DFT results

r²SCAN gives MoCu2B4 (Immm) an enthalpy of formation of 0.05 eV per atom. PET-OMat-S (machine-learned potential) predicts that TaRh (P4/nmm) has an enthalpy of formation of -0.42 eV per atom. vdW-DF3-opt2 gives tetragonal InAl4N2As3 (I-4m2, no. 119) an enthalpy of formation of -0.52 eV per atom. GGA-PBEsol gives Fe3Zn (R-3m) an enthalpy of formation of 0.09 eV per atom.